According to DFT (r2SCAN), KLi3Nb4O8 (P-3m1) has a bulk modulus of 163 GPa. According to r2SCAN+U, Hf3W2(PO4)6 (R3) has a bulk modulus of 113 GPa. At the DFT (r2SCAN) level, Be2Zn3Al5As5Te5 (P-4) shows a bulk modulus of 63 GPa. According to r2SCAN+U, Nb3Cu2Tl2 (P4/mmm) has a bulk modulus of 93 GPa. According to DFT (r2SCAN), AgNi2O4 (P2/m) has a bulk modulus of 86 GPa. According to DFT (r2SCAN), CaY3CuAu3Si4 (P-6m2) has a bulk modulus of 95 GPa. According to DFT (r2SCAN), ScTaC (F-43m) has a bulk modulus of 140 GPa. At the DFT (r2SCAN) level, Bi4Nb10TcTeO36 (P1) shows a bulk modulus of 82 GPa. According to DFT (r2SCAN), Eu2BeSi3 (P6_3/mmc) has a bulk modulus of 68 GPa. At the DFT (r2SCAN) level, Pt3Tl2Ga (P6/mmm) shows a bulk modulus of 110 GPa. According to r2SCAN+rVV10, BaTm2Se4 (Pnma) has a bulk modulus of 60 GPa. At the DFT (r2SCAN) level, ZnTaSi2N4 (P-6m2) shows a bulk modulus of 119 GPa. According to DFT (r2SCAN), Li3Sb(OH)6Cl2 (R-3m) has a bulk modulus of 31 GPa. According to r2SCAN+rVV10, AlGe2AsO8 (C2/c) has a bulk modulus of 258 GPa. At the r2SCAN+rVV10 level, Mg2Sn3Se5S3 (P2_13) shows a bulk modulus of 52 GPa. At the DFT (r2SCAN) level, Ta2NiRh2Ir3 (P-4m2) shows a bulk modulus of 310 GPa. According to DFT (r2SCAN), Bi5Ga2O12 (C2/m) has a bulk modulus of 129 GPa. According to DFT (r2SCAN), NaInTe (Pnma) has a bulk modulus of 19 GPa. According to DFT (r2SCAN), Ni5Pt3 (P3m1) has a bulk modulus of 218 GPa. According to DFT (r2SCAN), Sc2RuPd (Pmma) has a bulk modulus of 137 GPa. At the r2SCAN+rVV10 level, B2ONF (Cmcm) shows a bulk modulus of 51 GPa. At the r2SCAN+rVV10 level, LiTmZrSe4 (P4_122) shows a bulk modulus of 49 GPa. At the DFT (r2SCAN) level, TaVO3 (R3c) shows a bulk modulus of 200 GPa. According to DFT (r2SCAN), Cs3VO3(O2) (P212121) has a bulk modulus of 27 GPa.